DFT results

DFT (PBEsol) predicts that CeNiAlSn3 (Cmcm) has a volumetric mass density of 7.621 g/cm³, a mean nearest-neighbour (NN) spacing of 2.680 Å, a lattice parameter a of 4.281 Å, a b lattice parameter of 17.67 Å, a c lattice constant of 6.706 Å and an average first-shell bond length around the Sn site of 3.008 Å.

r2SCAN meta-GGA gives In3GaSb4 (I-42m) a volumetric mass density of 5.578 g/cm³, a mean nearest-neighbour (NN) spacing of 2.738 Å, a lattice parameter a of 6.454 Å and a c lattice constant of 25.76 Å.

r2SCAN meta-GGA predicts that PbCdTeO₆ (P312) has a volumetric mass density of 7.724 g/cm³, a mean nearest-neighbour (NN) spacing of 2.007 Å, a lattice parameter a of 5.424 Å, a c lattice constant of 4.584 Å and a ⟨d⟩ from the Cd site to its 6 NNs of 2.236 Å.

r2SCAN meta-GGA predicts that Rh₂Nb (I4/mmm) has a volumetric mass density of 10.97 g/cm³, a mean nearest-neighbour (NN) spacing of 2.754 Å, a lattice parameter a of 2.798 Å, a c lattice constant of 11.55 Å and a ⟨d⟩ from the Nb site to its 12 NNs of 2.768 Å.

r2SCAN meta-GGA predicts that V₂CaS₄ (Pnma) has a volumetric mass density of 3.505 g/cm³, a mean nearest-neighbour (NN) spacing of 2.480 Å, a lattice parameter a of 11.15 Å, a b lattice parameter of 3.558 Å, a c lattice constant of 12.91 Å and a ⟨d⟩ from the S site to its 3 NNs of 2.447 Å.

r2SCAN meta-GGA gives GeSi₅ (Fmm2) a volumetric mass density of 2.725 g/cm³, a mean nearest-neighbour (NN) spacing of 2.356 Å, a lattice parameter a of 3.866 Å, a b lattice parameter of 9.428 Å, a c lattice constant of 28.50 Å and a ⟨d⟩ from the Ge site to its 4 NNs of 2.403 Å.

r2SCAN+D3(BJ) predicts that CuSbSeTe (R3̄m) has a volumetric mass density of 6.427 g/cm³, a mean nearest-neighbour (NN) spacing of 2.682 Å, a lattice parameter a of 4.139 Å, a c lattice constant of 40.95 Å and a ⟨d⟩ from the Sb site to its 3 NNs of 2.785 Å.

r2SCAN meta-GGA gives Ga₂V (P6₂22) a volumetric mass density of 7.111 g/cm³, a mean nearest-neighbour (NN) spacing of 2.562 Å, a lattice parameter a of 4.863 Å, a c lattice constant of 6.512 Å and a ⟨d⟩ from the Ga site to its 10 NNs of 2.725 Å.

r2SCAN meta-GGA gives LuZrN2 (P4/mmm) a volumetric mass density of 9.700 g/cm³, a mean nearest-neighbour (NN) spacing of 2.325 Å, a lattice parameter a of 3.291 Å, a c lattice constant of 4.650 Å and a ⟨d⟩ from the Lu site to its 6 NNs of 2.326 Å.

DFT (PBEsol) predicts that FeLiNa₂H₆ (P3̄m1) has a volumetric mass density of 1.786 g/cm³, a mean nearest-neighbour (NN) spacing of 1.783 Å, a lattice parameter a of 5.057 Å, a c lattice constant of 4.819 Å and a ⟨d⟩ from the Fe site to its 6 NNs of 1.590 Å.

r2SCAN meta-GGA gives Zn₆CuIr (Pmm2) a volumetric mass density of 10.00 g/cm³, a mean nearest-neighbour (NN) spacing of 2.603 Å, a lattice parameter a of 4.265 Å, a b lattice parameter of 5.301 Å, a c lattice constant of 4.758 Å and a ⟨d⟩ from the Cu site to its 12 NNs of 2.658 Å.

r2SCAN meta-GGA predicts that Ga7P4As3 (R3m) has a volumetric mass density of 4.664 g/cm³, a mean nearest-neighbour (NN) spacing of 2.384 Å, a lattice parameter a of 3.918 Å, a c lattice constant of 67.21 Å and a ⟨d⟩ from the Ga site to its 4 NNs of 2.400 Å.

r2SCAN+rVV10 predicts that SnPd₃SSe₄ (P3m1) has a volumetric mass density of 7.339 g/cm³, a mean nearest-neighbour (NN) spacing of 2.523 Å, a lattice parameter a of 3.760 Å, a c lattice constant of 14.53 Å and a ⟨d⟩ from the Sn site to its 3 NNs of 2.679 Å.

DFT (PBEsol) gives Re4Fe2PtNi3 (P4mm) a volumetric mass density of 16.15 g/cm³, a mean nearest-neighbour (NN) spacing of 2.536 Å, a lattice parameter a of 3.067 Å, a c lattice constant of 13.41 Å and an average first-shell bond length around the Re site of 2.686 Å.

r2SCAN meta-GGA predicts that Cr₄WTa₅ (P4/mmm) has a volumetric mass density of 14.24 g/cm³, a mean nearest-neighbour (NN) spacing of 2.686 Å, a lattice parameter a of 3.115 Å, a c lattice constant of 15.59 Å and a ⟨d⟩ from the Cr site to its 8 NNs of 2.682 Å.

DFT (PBEsol) gives Pt₂UP₂ (P4/nmm) a volumetric mass density of 13.68 g/cm³, a mean nearest-neighbour (NN) spacing of 2.512 Å, a lattice parameter a of 4.268 Å, a c lattice constant of 9.199 Å and an average first-shell bond length around the Pt site of 2.409 Å.

r2SCAN meta-GGA gives Pb4N2BrI (R-3m) a volumetric mass density of 8.857 g/cm³, a mean nearest-neighbour (NN) spacing of 2.793 Å, a lattice parameter a of 3.859 Å, a c lattice constant of 46.38 Å and a ⟨d⟩ from the Pb site to its 3 NNs of 2.604 Å.

r2SCAN meta-GGA gives Pd₃Y₂Zn (P4/mmm) a volumetric mass density of 8.208 g/cm³, a mean nearest-neighbour (NN) spacing of 2.851 Å and a ⟨d⟩ from the Zn site to its 8 NNs of 2.776 Å.

DFT (PBEsol) gives NaCs₂SbBr₆ (Fm3̄m) a volumetric mass density of 4.131 g/cm³, a mean nearest-neighbour (NN) spacing of 3.025 Å, a lattice parameter a of 11.27 Å and a ⟨d⟩ from the Sb site to its 6 NNs of 2.774 Å.

r2SCAN meta-GGA gives PdSrAs (P6̄m2) a volumetric mass density of 6.263 g/cm³, a mean nearest-neighbour (NN) spacing of 2.764 Å, a lattice parameter a of 4.290 Å, a c lattice constant of 4.474 Å and a ⟨d⟩ from the Sr site to its 12 NNs of 3.338 Å.

r2SCAN meta-GGA gives Ca5PdCu4 (P4/mmm) a volumetric mass density of 4.237 g/cm³, a mean nearest-neighbour (NN) spacing of 3.050 Å, a lattice parameter a of 3.541 Å, a c lattice constant of 17.54 Å and an average first-shell bond length around the Cu site of 3.190 Å.

Experimentally, unstrained SrO (rock salt, Fm-3m) has a density of 4.99 g/cm³ (300 K, X-ray density). HSE06 hybrid DFT predicts that NaCl-type strontium monoxide (+2% biaxial strain parallel to (110)) has a volumetric mass density of 4.860 g/cm³, a mean nearest-neighbour (NN) spacing of 2.593 Å, a minimum first-shell coordination distance d_min of O of 2.593 Å, a distance from oxygen to the furthest atom in its first coordination sphere of 2.635 Å and a strain perpendicular to the (110) plane of -1.276 %.

r2SCAN meta-GGA gives LiSb3O8 (P21/c) a volumetric mass density of 6.221 g/cm³, a mean nearest-neighbour (NN) spacing of 1.961 Å, a lattice parameter a of 7.335 Å, a b lattice parameter of 5.079 Å, a c lattice constant of 14.99 Å and a β angle of the conventional unit cell of 107.0 deg.

r2SCAN meta-GGA predicts that Ag₅MgP (P4/mmm) has a volumetric mass density of 7.838 g/cm³, a mean nearest-neighbour (NN) spacing of 2.692 Å, a lattice parameter a of 4.247 Å, a c lattice constant of 6.986 Å and an average first-shell bond length around the Ag site of 2.805 Å.

r2SCAN meta-GGA predicts that Be₃HgS₃Te (R3m) has a volumetric mass density of 4.878 g/cm³, a mean nearest-neighbour (NN) spacing of 2.217 Å, a lattice parameter a of 3.384 Å, a c lattice constant of 46.48 Å and a ⟨d⟩ from the Be site to its 4 NNs of 2.123 Å.

r2SCAN meta-GGA gives VPdPt (Fddd) a volumetric mass density of 13.70 g/cm³, a mean nearest-neighbour (NN) spacing of 2.673 Å, a lattice parameter a of 5.453 Å, a b lattice parameter of 7.517 Å and a c lattice constant of 16.68 Å.

r2SCAN meta-GGA predicts that AlCuIrZr (P4̄3m) has a volumetric mass density of 9.911 g/cm³, a mean nearest-neighbour (NN) spacing of 2.611 Å and a lattice parameter a of 6.305 Å.

r2SCAN meta-GGA gives AlW₆Nb (P4/mmm) a volumetric mass density of 15.83 g/cm³, a mean nearest-neighbour (NN) spacing of 2.747 Å, a lattice parameter a of 4.486 Å, a c lattice constant of 6.373 Å and a ⟨d⟩ from the Nb site to its 8 NNs of 2.742 Å.

r2SCAN meta-GGA predicts that Lu4ScAl5 (P4/mmm) has a volumetric mass density of 6.974 g/cm³, a mean nearest-neighbour (NN) spacing of 2.995 Å, a lattice parameter a of 3.475 Å, a c lattice constant of 17.34 Å and a ⟨d⟩ from the Al site to its 12 NNs of 3.154 Å.

DFT (PBEsol) gives tetracobalt nitride (Pm3̄m) ([001] axis strained uniaxially by +1%) a volumetric mass density of 8.351 g/cm³, a mean nearest-neighbour (NN) spacing of 1.986 Å, a minimum first-shell coordination distance d_min of N of 1.830 Å, a distance from nitrogen to the furthest atom in its first coordination sphere of 1.853 Å and a mean ε_trans of -0.237 %.

DFT (PBEsol) gives WLuBa₂O₆ (Fm3̄m) a volumetric mass density of 8.503 g/cm³, a mean nearest-neighbour (NN) spacing of 2.180 Å, a lattice parameter a of 8.291 Å and a ⟨d⟩ from the Ba site to its 5 NNs of 2.933 Å.

r2SCAN meta-GGA predicts that InAuSe₂ (R3̄m) has a volumetric mass density of 7.071 g/cm³, a mean nearest-neighbour (NN) spacing of 2.490 Å, a lattice parameter a of 4.074 Å, a c lattice constant of 23.02 Å and a ⟨d⟩ from the In site to its 6 NNs of 2.756 Å.